First-principles data

HNEt2 adsorbed on amorphous SiO2 with 4.1 OH per nm², coverage 0.69 per nm², reacted: C4H12N (with H from the surface, unbound) by ωB97M-V//r²SCAN+rVV10 (remark: the same calculation in r2SCAN+rVV10 missed its lab check; one small patch, and a learned potential made the glass; the surface is metastable, as it has a lower form; other products may be lower) -> reactive adsorption energy from the gas (negative if exothermic) -1.25 eV
trisilylamine adsorbed on bare Ru(0001), coverage 0.99 per nm², reacted: split into Si3NH6 (on Ru) and 3 × H (on Ru), 3 Si-H bonds opened by r²SCAN+rVV10 (remark: this method missed its lab check) -> reactive adsorption energy from the gas (negative if exothermic) -8.07 eV
Cl2 adsorbate on the clean (110) surface of tantalum, coverage 0.81 per nm², reacted: split into 2 × Cl (on Ta), 1 Cl-Cl bond opened by rev-vdW-DF2 (remark: the same calculation in r2SCAN+rVV10 missed its lab check) -> reactive adsorption energy from the gas (negative if exothermic) -6.66 eV
HF adsorbed on AlN(0001) with OH on 3/4 of the top Al atoms and H2O on the remaining 1/4, coverage 1.00 per nm², reacted: split into F (unbound) and H (on O), 1 F-H bond opened by r²SCAN+rVV10 (remark: not checked against measurements; the slab has an unscreened polarization field; the surface is metastable, as it has a lower form; other products may be lower) -> reactive adsorption energy from the gas (negative if exothermic) -0.97 eV
adsorption system of PCl3 on hydroxylated Al2O3(0001) (α phase), 15.3 bridging OH nm^-2, coverage 0.73 per nm², reacted: split into PCl2 (on O) and HCl (with H from the surface, unbound), 1 P-Cl bond opened by HSE06-D3//r²SCAN+rVV10 (remark: not checked against measurements; other products may be lower) -> reactive adsorption energy from the gas (negative if exothermic) -1.19 eV
SiHCl3/Ge(100)-p(2×2), clean surface with buckled dimers, coverage 0.78 per nm², reacted: split into SiHCl2 (on Ge) and Cl (on Ge), 1 Si-Cl bond opened by HSE06-D3//r²SCAN+rVV10 (remark: the same calculation in r2SCAN+rVV10 missed its lab check; other products may be lower) -> reactive adsorption energy from the gas (negative if exothermic) -1.86 eV
F2 adsorbed at the bare (111) facet of Cu2O, coverage 0.81 per nm², reacted: split into 2 × F (on Cu), 1 F-F bond opened by HSE06-D3//r²SCAN+rVV10 (remark: not checked against measurements; the gap nearly closes, so it's sensitive to the cell and method; distant slab atoms move, so it may depend on the cell's size; the surface is metastable, as it has a lower form) -> reactive adsorption energy from the gas (negative if exothermic) -5.70 eV
trifluoroacetylacetone (enol) adsorbed on hydroxylated monoclinic ZrO2(-111), with 4.5 bridging OH per nm², coverage 0.75 per nm², reacted: split into C5H4O2F3 (on Zr) and H (on O), 1 O-H bond opened by ωB97M-V//r²SCAN+rVV10 (remark: not checked against measurements; other products may be lower) -> reactive adsorption energy from the gas (negative if exothermic) -2.01 eV
AlMeCl2 adsorbed on bare CoSi2(111), ending in a Si-Co-Si trilayer, coverage 0.91 per nm², reacted: split into AlCl2 (on Co) and CH3 (on Si), 1 Al-C bond opened by vdW-DF2 (remark: not checked against measurements; counts from the monomer, though the vapour can be largely dimers; other products may be lower) -> reactive adsorption energy from the gas (negative if exothermic) -1.19 eV
H2S over Mo(110) half covered by a (2×1) O adlayer in threefold hollows, coverage 0.89 per nm², reacted: split into SH (on Mo) and H (on Mo), 1 S-H bond opened by r²SCAN+rVV10 (remark: not checked against measurements; other products may be lower) -> reactive adsorption energy from the gas (negative if exothermic) -1.94 eV
clean anatase TiO2(001) with adsorbed SiCl4, coverage 0.78 per nm², reacted: split into SiCl3 (on O and Ti) and Cl (on Ti), 1 Si-Cl bond opened by rev-vdW-DF2//r²SCAN+rVV10 (remark: not checked against measurements; the real surface's reconstruction is left out; other products may be lower) -> reactive adsorption energy from the gas (negative if exothermic) -2.38 eV
hexafluoroacetylacetone (enol) adsorbed on Si0.5Ge0.5(100), with OH on each dimer's Si and H on its Ge, on alternate sides of the row, coverage 0.82 per nm², reacted: 1 of its O on 1 Si, 1 of its C on 1 Ge, inserted into a surface bond, and in the surface 1 Ge-Si bond opened by rev-vdW-DF2//r²SCAN+rVV10 (remark: not checked against measurements; one random arrangement of the alloy; other products may be lower) -> reactive adsorption energy from the gas (negative if exothermic) -1.12 eV
CF2 adsorbed at the bare (100) facet of MgO, coverage 0.71 per nm², reacted: split into CO (with O from the surface, on Mg) and 2 × F (on Mg), 2 C-F bonds opened by r²SCAN+rVV10 (remark: not checked against measurements; other products may be lower) -> reactive adsorption energy from the gas (negative if exothermic) -3.83 eV
SiMe3Cl adsorbed on bare hexagonal La2O3(0001), coverage 0.83 per nm², reacted: split into SiC3H9 (on O) and Cl (on La), 1 Si-Cl bond opened by ωB97M-V//r²SCAN+rVV10 (remark: not checked against measurements; other products may be lower) -> reactive adsorption energy from the gas (negative if exothermic) -2.39 eV
Hf(NMe2)4 adsorbed on TiN(111), with a full layer of O in the places of the next N, and H on one O in three, coverage 0.62 per nm², reacted: HfC8H27N4 (with H3 from the surface, on O) by vdW-DF2 (remark: not checked against measurements; an idealized termination; other products may be lower) -> reactive adsorption energy from the gas (negative if exothermic) -2.47 eV
CF2 adsorbate on the clean (110) surface of tungsten, coverage 0.88 per nm², reacted: split into CF (on W) and F (on W), 1 C-F bond opened by r²SCAN+rVV10 (remark: this method missed its lab check; other products may be lower) -> reactive adsorption energy from the gas (negative if exothermic) -5.37 eV
SiMe3Cl adsorbed on bare bixbyite Y2O3(111), coverage 0.52 per nm², reacted: split into SiC3H9 (on O and Y) and Cl (on Y), 1 Si-Cl bond opened by RPBE-D3//r²SCAN+rVV10 (remark: not checked against measurements; other products may be lower) -> reactive adsorption energy from the gas (negative if exothermic) -3.15 eV
PH3 adsorbed on bare β-Mo2N(001), coverage 0.69 per nm², reacted: split into PH (on Mo) and 2 × H (on Mo), 2 P-H bonds opened by vdW-DF2 (remark: the same calculation in r2SCAN+rVV10 missed its lab check; the surface is metastable, as it has a lower form; other products may be lower) -> reactive adsorption energy from the gas (negative if exothermic) -1.88 eV
SiHCl3 adsorbed on Si(100)-(2×1), with one OH and one H on each dimer, and every OH on the same side of the row, coverage 0.85 per nm², reacted: split into SiOH2Cl2 (with OH from the surface, unbound) and Cl (on Si), 1 Si-Cl bond opened by ωB97M-V//r²SCAN+rVV10 (remark: not checked against measurements; other products may be lower) -> reactive adsorption energy from the gas (negative if exothermic) -0.90 eV
hexafluoroacetylacetone (enol) adsorbed on bare amorphous InGaZnO4, coverage 0.86 per nm², reacted: split into C5HO2F6 (on In and Zn) and H (on O), 1 O-H bond opened by rev-vdW-DF2//r²SCAN+rVV10 (remark: not checked against measurements; one small patch, and a learned potential made the glass; other products may be lower) -> reactive adsorption energy from the gas (negative if exothermic) -2.02 eV
Si(nPr)Cl3 adsorbed on bare RuO2(110), coverage 0.85 per nm², reacted: split into SiC3H7Cl2 (on O and Ru) and Cl (on Ru), 1 Si-Cl bond opened by vdW-DF2 (remark: the same calculation in r2SCAN+rVV10 missed its lab check; other products may be lower) -> reactive adsorption energy from the gas (negative if exothermic) -2.70 eV
Cl2 on bare beta-Ga2O3(010), coverage 0.73 per nm², reacted: split into Cl (on O) and Cl (on Ga), 1 Cl-Cl bond opened by rev-vdW-DF2//r²SCAN+rVV10 (remark: not checked against measurements; the surface is metastable, as it has a lower form; other products may be lower) -> reactive adsorption energy from the gas (negative if exothermic) -1.61 eV
acetylacetone (enol) adsorbed on β-Si3N4(0001) with 6.0 NH2 and 6.0 NH per nm², coverage 0.67 per nm², reacted: split into C5H7O2 (unbound) and H (on N), 1 O-H bond opened by r²SCAN+rVV10 (remark: not checked against measurements; other products may be lower) -> reactive adsorption energy from the gas (negative if exothermic) -0.57 eV
O3 adsorbed at the bare (110) facet of NiAl, coverage 1.08 per nm², reacted: split into 3 × O (on Al and Ni), 2 O-O bonds opened by vdW-DF2 (remark: the same calculation in r2SCAN+rVV10 missed its lab check; other products may be lower) -> reactive adsorption energy from the gas (negative if exothermic) -12.01 eV
atomic N adsorbed on 4H-SiC(0001), with one OH on each top Si atom, coverage 1.02 per nm², reacted: NH (with H from the surface, on O) by RPBE-D3//r²SCAN+rVV10 (remark: not checked against measurements; an idealized termination; other products may be lower) -> reactive adsorption energy from the gas (negative if exothermic) -1.60 eV
SiH3(NiPr2) adsorbed on bare Ir(111), coverage 0.98 per nm², reacted: split into SiC6H14N (on Ir) and 3 × H (on Ir), 3 Si-H bonds opened by rev-vdW-DF2 (remark: the same calculation in r2SCAN+rVV10 missed its lab check; other products may be lower) -> reactive adsorption energy from the gas (negative if exothermic) -3.90 eV
B2H6 adsorbate on the clean (111) surface of nickel, coverage 1.20 per nm², reacted: split into B2H5 (on Ni) and H (on Ni), 2 B-H bonds opened by vdW-DF2 (remark: the same calculation in r2SCAN+rVV10 missed its lab check; other products may be lower) -> reactive adsorption energy from the gas (negative if exothermic) -0.74 eV
Ge(OEt)4 adsorbed on bare Cu(111), coverage 0.67 per nm², reacted: split into GeC6H15O3 (on Cu) and C2H5O (on Cu), 1 Ge-O bond opened by vdW-DF2 (remark: the same calculation in r2SCAN+rVV10 missed its lab check; other products may be lower) -> reactive adsorption energy from the gas (negative if exothermic) -1.55 eV
SiCl4 adsorbed at the bare (110) facet of InP, coverage 0.68 per nm², reacted: split into SiCl3 (on P) and Cl (on In), 1 Si-Cl bond opened by RPBE-D3//r²SCAN+rVV10 (remark: the same calculation in r2SCAN+rVV10 missed its lab check; other products may be lower) -> reactive adsorption energy from the gas (negative if exothermic) -1.34 eV
HBr on the fluorinated (111) surface of bixbyite In2O3 carrying 3.4 bridging F atoms per nm², coverage 0.56 per nm², reacted: split into Br (on In) and H (on O), 1 Br-H bond opened by RPBE-D3//r²SCAN+rVV10 (remark: not checked against measurements; other products may be lower) -> reactive adsorption energy from the gas (negative if exothermic) -1.63 eV
TaCl5 adsorbed at the fluorinated (10-10) face of wurtzite ZnO, 11.9 F per square nanometre, coverage 0.75 per nm², reacted: split into TaCl4 (on F, O and Zn) and Cl (on Zn), 1 Ta-Cl bond opened by r²SCAN+rVV10 (remark: not checked against measurements; the surface is metastable, as it has a lower form; other products may be lower) -> reactive adsorption energy from the gas (negative if exothermic) -2.68 eV
F2 adsorbed on single-layer WSe2 without a substrate, coverage 0.66 per nm², reacted: split into 2 × F (on Se), 1 F-F bond opened by ωB97M-V//r²SCAN+rVV10 (remark: not checked against measurements) -> reactive adsorption energy from the gas (negative if exothermic) -1.68 eV